Computed values

- InSe (C2/m), -3% uniaxial strain along [001]: HSE06+D3 volume 27.6 Å³/atom
- Ti3WCu2 (P4/mmm): DFT (r2SCAN) volume 14.9 Å³/atom